{"formula": "SrAg6Si2", "sg": "P4/mmm, #123", "case": "on the lattice of CaAg6Si2", "xc": "HSE", "calculated energy band gap [eV]": 0.0}
{"formula": "NaAlSe2", "sg": "I4/mcm", "xc": "GGA-PBEsol", "G_VRH [GPa]": 14.93, "isotropic Young's modulus in the Voigt–Reuss–Hill (VRH) scheme [GPa]": 38.75, "elastic modulus C11 [GPa]": 39.71, "elastic modulus C12 [GPa]": 30.32, "elastic modulus C13 [GPa]": 11.84}
{"formula": "PtAgF6", "sg": "P-31c, #163", "xc": "r²SCAN", "atomic volume [A^3/atom]": 13}
{"formula": "SnSbO4", "sg": "I-4m2", "xc": "MACE-MPA-0 (machine-learned potential)", "bulk modulus K [GPa]": 126}
{"formula": "Hg2Mn3Se4Te", "sg": "Imm2, #44", "xc": "GGA-PBEsol", "atomic volume [A^3/atom]": 27}
{"formula": "ZnO", "sg": "P3m1, #156", "case": "+2.4% biaxial strain in the (0001) plane", "xc": "TASK", "calculated direct band gap [eV]": 2.072, "experiment": "unstrained ZnO (wurtzite, P63mc): band gap = 3.37 eV"}
{"formula": "fcc Kr", "xc": "r²SCAN+D3(BJ)", "remark": "doubtful", "orientationally averaged effective hole mass (harmonic average) [m_0]": 2.059}
{"formula": "Cd4SnS3Te2", "sg": "R3m, #160", "xc": "mBEEF", "average DOS within approximately ±0.2 eV of the Fermi level [states/eV per atom]": 0.163}
{"formula": "GdRuGe2", "sg": "P21/m, #11", "xc": "MACE-MPA-0 (machine-learned potential)", "atomic volume [A^3/atom]": 20}
{"formula": "Sn2H2Cl4", "sg": "P21/c, #14", "case": "at 1 GPa", "xc": "rVV10", "atomic volume [A^3/atom]": 23}
{"formula": "AgCu2PS4", "sg": "I-42m, #121", "xc": "GGA-PBEsol", "conduction-band effective mass [m_0]": 0.20}
{"formula": "SnCd4SeTe4", "sg": "I4/mmm, #139", "xc": "r²SCAN", "average DOS within approximately ±0.2 eV of the Fermi level [states/eV per atom]": 0.213}
{"formula": "Nb4Pt2In5", "sg": "P2/m, #10", "xc": "PET-MAD-S 1.6 (machine-learned potential)", "formation enthalpy [eV per atom]": -0.3}
{"formula": "NbReSe2Te2", "sg": "P-6m2, #187", "xc": "rev-vdW-DF2", "atomic volume [A^3/atom]": 24}
{"formula": "Pb3Nb2SnO9", "sg": "P-3m1, #164", "xc": "MACE-MPA-0 (machine-learned potential)", "lowest zone-center optical phonon frequency (negative if imaginary) [cm-1]": -62.08}
{"formula": "TaWV2S8", "sg": "Pmm2, #25", "case": "spins ferromagnetic", "xc": "r²SCAN+D3(BJ)", "magnetization M [Bohr magnetons per atom]": 0.2}
{"formula": "Sn2Ge9Si5", "sg": "R3m, #160", "xc": "PET-OMat-S (machine-learned potential)", "G_VRH [GPa]": 40.16, "isotropic Young's modulus in the Voigt–Reuss–Hill (VRH) scheme [GPa]": 98.36, "elastic modulus C11 [GPa]": 116.6, "elastic modulus C12 [GPa]": 30.98, "elastic modulus C13 [GPa]": 27.42, "elastic modulus C33 [GPa]": 131.2}
{"formula": "Hg3ZnTe4", "sg": "Amm2, #38", "xc": "GGA-PBEsol", "density ρ [g/cm^3]": 7.439, "avg. NN distance r_NN [Å]": 2.731, "lattice parameter a [Å]": 4.524, "cell parameter along the b axis [Å]": 9.061, "cell length c [Å]": 12.82, "average nearest-neighbor distance at the 4-coordinate Te site [Å]": 2.776}
{"formula": "Co2Cu3Al3", "sg": "Pmmm", "xc": "r²SCAN", "remark": "doubtful", "atomic volume [A^3/atom]": 12}
{"formula": "MgHgZnTe3", "sg": "Imm2, #44", "case": "+3.6% shear strain between [010] and [001]", "xc": "vdW-DF-C09", "conduction-band effective mass [m_0]": 0.07}
{"formula": "SrAg6As2", "sg": "P4/mmm, #123", "case": "at 3 GPa", "xc": "PET-MAD-S 1.6 (machine-learned potential)", "atomic volume [A^3/atom]": 19}
{"formula": "CoPt3Ti3Al", "sg": "C222, #21", "xc": "MACE-MPA-0 (machine-learned potential)", "atomic volume [A^3/atom]": 15}
{"formula": "CsKMoBr6", "sg": "F-43m, #216", "xc": "LDA+U", "average DOS within approximately ±0.2 eV of the Fermi level [states/eV per atom]": 0.522, "DOS spin polarization near E_F [%]": 99.91, "largest atomic spin magnetic moment [μB]": 1.317}
{"formula": "HfTa3Nb4", "sg": "I4/mmm, #139", "xc": "r²SCAN", "atomic volume [A^3/atom]": 18}